DFT results

V2ZnN (R-3m), neutral V-on-Zn antisite, 28-atom cell, from the pure elements
functional: OFR2
remark: doubtful: it includes the strain energy of another functional's geometry
formation enthalpy: -0.15 eV

rhombohedral BaSrPdAl (R3m, rhombohedral), (11-20) surface, 4.4 Å film
functional: PBEsol
work function Φ: 2.72 eV